| Crystal | Space group | Case | Functional | Result |
|---|---|---|---|---|
| rhombohedral BaTiO₃ | - | O-site N | r²SCAN | distance between N and its nearest neighbor O in the +5 charge state 1.26 Å; off-center distance of the N dopant, charge state +5 1.09 Å; distance between N and its nearest neighbor O in the +4 charge state 1.33 Å; off-center distance of the N dopant, charge state +4 1.57 Å; distance between N and its nearest neighbor O in the +3 charge state 1.42 Å; off-center distance of the N dopant, charge state +3 1.46 Å |
| rutile GeO₂ | P4₂/mnm, no. 136 | N interstitial defect | r²SCAN | distance between N and its nearest neighbor O in the +3 charge state 1.39 Å |